| crystal | symmetry | system | method | remark | result |
|---|---|---|---|---|---|
| Hg2ZnSTe2 | Cm | - | N12 | - | formation enthalpy -0.20 eV atom⁻¹ |
| IrPtRh2 | R-3m, No. 166 | (11-20) surface, d_slab = 6.8 Å | r2SCAN+SOC | doubtful: it includes the strain energy of another functional's geometry | surface formation energy 2.57 J/m^2 |